LAK on r²SCAN geometries run on amorphous InGaZnO4 cooled from the melt at 270 K/ps, O atom (bonded to 1 Ga and 3 Zn; 3.24 Å from the defect) at an O vacancy (charge 0; the missing O was bonded to 2 In and 2 Zn; nearest metals Zn at 1.7 Å, In at 1.9 Å, In at 2.1 Å, Zn at 2.6 Å and Zn at 3.2 Å) (remark: such values missed their lab check; a learned potential made the glass) finished: ¹⁷O C_Q = 2.44 MHz